Simulation summary

At the HSE06 level, Ag on Cd's site in wurtzite CdS in P63mc (remark: this charge state isn't settled) shows a r_min(Ag–S), charge state q = +1 of 2.39 Å and a distance of the Ag atom from the lattice site, charge +1 of 0.82 Å.